Within HSE, an interstitial hydrogen atom complexed with a silicon atom occupying an indium lattice site in zincblende InP (space group F-43m, no. 216) (charge +1, spin 1/2, about C3v symmetry, nucleus: P with 1 Si at 2.27 Å and 3 In at 2.60 to 2.64 Å, 4.43 Å from the atom with the most spin, mean of 3 alike) (remark: this charge is never the stable one) is found to have a spin density integrated over the atom's Voronoi cell of 0.037 electrons, an integrated s spin density inside the atomic PAW sphere of 0.002 electrons, a site-projected net spin of p character (PAW sphere) of 0.011 electrons and a d-projected spin magnetization within the atom's PAW sphere of 0.003 electrons.

the reactant complex (RC) for the ligand-exchange reaction MoF5 + BCl3 → MoClF4 + BCl2F in the gas phase (multiplicity: doublet) was studied in ωB97X-D3(BJ), where its S_rel (298 K, 1 bar, separated reactants as zero) equals -149.4 J/(mol K), its sum of Hirshfeld atomic charges Σq over the fragment from reactant 1 equals -0.19 e and its total spin population on the atoms of the first reactant equals 0.99.

Within GGA-PBEsol, the band of the skeletal bend at C bonded to Mo and O (mixed with the skeletal bend at Mo bonded to three Al and five C; the highest in wavenumber of 4 such; 3 modes per cell) at the reacting site after the step Mo(CO)6 → Mo(CO)5* + CO* on clean Al(111) (1.1 nm² surface cell) (remark: not checked against measurements; the product may have lower forms) is found to have an integrated IR absorption intensity per cell, polarised along the surface normal of 77 km/mol.

An O atom (bonded to 4 In at 2.15 to 2.27 Å) in amorphous In-Ga-Zn oxide (In:Ga:Zn = 3:1:1) (defect-free, quenched sample 6) was studied in r²SCAN (remark: such values missed their lab check; a learned potential made the glass), where its ¹⁷O C_Q equals -1.25 MHz and its asymmetry parameter of the nuclear quadrupole interaction equals 0.32.

Within B3LYP-D4/C-PCM, the sixth transition state in the aqueous cleavage of the Si-N bond of Si(NH2)2-NH in the ring Si(NH2)2NH(SiH2NH)3 (a cluster model of silicon nitride) by water (helped by H3PO4) (3 further explicit waters, etchant at 1 mol/L, associative path; at this point: H transfer) is found to have a Si–N distance to the leaving group of 1.801 Å and an imaginary frequency magnitude of 956 cm⁻¹.

the H2C2O4-mediated scission of the W–O bond of the WO3 cluster model WO2(OH)-OWO2OH in water (extra explicit H2O: 3, etchant: 1 mol/L, path: alternative to lowest found, mechanism: metal binds incoming group first) was studied in r²SCAN-D4/SMD//B3LYP-D4 (remark: this method missed its lab check; rough, as a constrained structure stands in for a saddle; the metal has fewer neighbors than in many solids, so may react far more easily than its film; the metal may hold too few waters; ωB97M-V's barriers on metals are below measured ones; forms with a further bridge, which can be much lower, were left out), where its largest free energy barrier at 25 °C measured from the reactants or any preceding minimum equals 53.0 kJ mol⁻¹.

the elementary step PFO* + * → PO* + F* on Pt(111) was studied in rev-vdW-DF2, where its P–F distance in the transition state, breaking bond equals 2.28 Å, its imaginary frequency of the transition state (magnitude, rigid slab) equals 202 cm⁻¹, its transition-state net Bader charge of the adsorbate equals -0.14 e and its ZPE correction to Ea,fwd equals -0.05 eV.

Within PBEsol on r²SCAN geometries, an interstitial Ni solute atom in hydrogenated amorphous silicon carbonitride SiCN:H (21% H) (net charge 0, mean of per-cell minimum-energy sites) (remark: not checked against measurements; the glass is a bond-switching model; the guest binds to a flaw of the glass in some cells; the glass settled further in some cells) is found to have a heat of solution relative to bulk Ni of 0.54 eV and a solution energy referenced to the isolated Ni atom of -4.92 eV.